SrMnF4 (strontium manganese fluoride) (Cmc2_1); HSE; calculated least direct gap: 5.00 eV
KInH (potassium indium hydride) (R-3m); r2SCAN+rVV10; mean Bader charge (K): 0.77 e; mean Bader charge (In): -0.18 e; mean Bader charge (H): -0.60 e